First-principles data

Task: estimate the r2SCAN+rVV10 result for lone palladium atom on a free-standing one-layer 1T-SnS₂ membrane with two S vacancies, one in each face and as near each other as possible (at its final position after adsorption) (remark: this method missed its lab check).
Answer: atom-to-midplane distance of the sheet 0.66 angstrom